{"formula": "strontium nickel rhenium oxide (Sr2NiReO6)", "sg": "I4/m, no. 87", "xc": "r2SCAN+U", "mean Bader charge (Sr) [e]": 1.64, "mean Bader charge (Ni) [e]": 1.39, "mean Bader charge (Re) [e]": 2.80, "mean Bader charge (O) [e]": -1.25}
{"formula": "intermetallic EuAuAl", "sg": "Pnma, no. 62", "xc": "r2SCAN", "mean Bader charge (Eu) [e]": 1.28, "mean Bader charge (Au) [e]": -2.35, "mean Bader charge (Al) [e]": 1.06}
{"formula": "jadarite B3HLiNaO8Si", "xc": "r2SCAN", "mean Bader charge (Na) [e]": 0.90, "mean Bader charge (Li) [e]": 0.90, "mean Bader charge (H) [e]": 0.61, "mean Bader charge (Si) [e]": 3.33, "mean Bader charge (B) [e]": 2.44, "mean Bader charge (O) [e]": -1.63}
{"formula": "Ca6N2Te3", "sg": "R-3c", "xc": "r2SCAN+rVV10", "mean Bader charge (Ca) [e]": 1.42, "mean Bader charge (N) [e]": -1.99, "mean Bader charge (Te) [e]": -1.52}
{"formula": "TaPd8Zn2", "sg": "C2/m", "xc": "r2SCAN", "mean Bader charge (Ta) [e]": 1.66, "mean Bader charge (Pd) [e]": -0.33, "mean Bader charge (Zn) [e]": 0.50}
{"formula": "tetragonal CsAuBr3 perovskite", "sg": "I4/mmm", "xc": "r2SCAN+rVV10", "mean Bader charge (Cs) [e]": 0.87, "mean Bader charge (Au) [e]": 0.38, "mean Bader charge (Br) [e]": -0.42}
{"formula": "CsDyZnS3", "sg": "Cmcm", "xc": "r2SCAN+rVV10", "mean Bader charge (Cs) [e]": 0.83, "mean Bader charge (Dy) [e]": 1.96, "mean Bader charge (Zn) [e]": 0.86, "mean Bader charge (S) [e]": -1.21}
{"formula": "calcium tantalum oxide (Ca4Ta2O9)", "sg": "P-3c1, no. 165", "xc": "r2SCAN", "mean Bader charge (Ca) [e]": 1.59, "mean Bader charge (Ta) [e]": 2.96, "mean Bader charge (O) [e]": -1.37}
{"formula": "lanthanum molybdenum chromium carbide (La2MoCrC3)", "sg": "Cm, no. 8", "xc": "r2SCAN", "mean Bader charge (La) [e]": 1.42, "mean Bader charge (Mo) [e]": 0.99, "mean Bader charge (Cr) [e]": 1.08, "mean Bader charge (C) [e]": -1.63}
{"formula": "intermetallic La3IrSn", "sg": "Pnma, no. 62", "xc": "r2SCAN", "mean Bader charge (La) [e]": 1.28, "mean Bader charge (Ir) [e]": -2.02, "mean Bader charge (Sn) [e]": -1.81}
{"formula": "intermetallic SrCaCu", "sg": "Immm, no. 71", "xc": "r2SCAN", "mean Bader charge (Sr) [e]": 1.08, "mean Bader charge (Ca) [e]": 0.67, "mean Bader charge (Cu) [e]": -1.75}
{"formula": "AcBrLa2O4", "sg": "P4/mmm, no. 123", "xc": "r2SCAN", "mean Bader charge (La) [e]": 2.04, "mean Bader charge (Ac) [e]": 2.27, "mean Bader charge (O) [e]": -1.38, "mean Bader charge (Br) [e]": -0.83}